Calculated properties

[PBEsol on HSE06 geometries] zinc-blende indium phosphide, indium vacancy defect, charge -1, spin 1, about C2v symmetry, nucleus: In with 4 P at 2.56 Å, 4.8 Å from the atom with the most spin, mean of 6 alike (remark: a lower, rearranged state exists; the ground state is unsure): local spin population from Voronoi analysis = -0.001 electrons
[r²SCAN+rVV10] cubic rocksalt (B1) GaN with magnesium and zirconium substituting 4.17% and 4.17% of the cations, respectively, unstressed, disorder represented by a single Ga44Mg2Zr2N48 quasirandom cell (remark: not checked against measurements): lattice parameter a = 4.237 angstrom
[transition-state theory on rev-vdW-DF2//r²SCAN+rVV10] bare Cu(111), reaction SiH3(nBu) → SiH2(nBu)* + H* (SiH3(nBu) = butylsilane), 0.88 nm² cell, gas at 10 Pa (remark: this method missed its lab check on sticking probabilities; assumes that the H is carried off; no saddle was found): log₁₀ of the net reaction rate per surface site (s⁻¹) at 150 °C, side reactions ignored = 4.4, log₁₀ of the net reaction rate per surface site (s⁻¹) at 250 °C, side reactions ignored = 4.4, log₁₀ of the net reaction rate per surface site (s⁻¹) at 350 °C, side reactions ignored = 4.4, log₁₀ of the net reaction rate per surface site (s⁻¹) at 450 °C, side reactions ignored = 4.3
[rev-vdW-DF2] H2 on the (110) surface of molybdenum precovered with 3.6 bromine atoms per nm², simulation cell of 1.12 nm² in the surface plane: shortest H-Mo distance (adsorbate H, surface Mo) = 1.90 angstrom, d(H–H) in the adsorbate = 0.87 angstrom
[ωB97X-D3(BJ)] gaseous SeS⁺, doublet, cation of: selenium monosulfide: distance between Se and S = 1.936 angstrom
[ωB97M(2) with measured sublimation enthalpies] reaction Ir(CH2CHCH2)3(g) → Ir(s) + 3/2 CH3CHCH2(g) + 3/2 CH2CCH2(g) (remark: the same calculation in ωB97M-V missed its lab check): reaction enthalpy at 298 K = 1.50 eV
[HSE] hexagonal boron nitride, hydrogen interstitial: most positive stable charge = 1 e, lowest stable defect charge state = -1 e
[rev-vdW-DF2] Si(110), with one H on each top Si atom, band of the Si-H stretch of SiH bonded to three Si (4 modes per cell) at the reacting site after the step Si-H* + MoO2Cl2 → Si-MoO2Cl* + HCl, 1.3 nm² cell (remark: the product may have lower forms): average length of the stretching bonds = 1.503 angstrom
[r²SCAN+rVV10] bare ZrN(100), etch step HF(g) → F (on 1 Zr) + H (on 1 N) (HF splitting its H-F bond, starting over Zr and N), 1.36 nm² cell (remark: its electronic state is in doubt): change in zero-point energy from the separated reactants to the product = 0.08 eV
[scalar-relativistic ωB97M-V] neutral Cs atom interacting with a neutral La atom in vacuum, lowest-energy electronic solution found, vs. two non-interacting atoms (remark: not checked against measurements): pair potential V(r) at r = 0.35 Å = 10882.1 eV, pair potential V(r) at r = 0.4 Å = 7499.6 eV, pair potential V(r) at r = 0.45 Å = 5353.6 eV, pair potential V(r) at r = 0.5 Å = 3824.5 eV, pair potential V(r) at r = 0.6 Å = 2093.8 eV, pair potential V(r) at r = 0.7 Å = 1277.0 eV
[r²SCAN+rVV10] initially bare α-Al2O3(0001), after adsorbing 5.1 HCl per nm², 1.37 nm² cell: mean QTAIM (Bader) atomic charge of added Cl bonded to 1 Al = -0.82 e, ⟨d(Cl–Al)⟩ for added Cl bonded to 1 Al = 2.092 angstrom
[HSE] O vacancy with added F near the interface of Al2O3 on GaN(0001), GaN(0001)/a-Al2O3, Ga face, interface 1, distance 0.8 Å into a-Al2O3 (remark: one site in one model; a lower structure may be missing; not checked against measurements): binding energy (positive if bound) relative to interstitial F 5.2 Å into the amorphous Al2O3 (Fermi level at the VBM of GaN) = 2.13 eV, binding energy (positive if bound) relative to interstitial F 5.2 Å into the amorphous Al2O3 (Fermi level at mid-gap of GaN) = 2.13 eV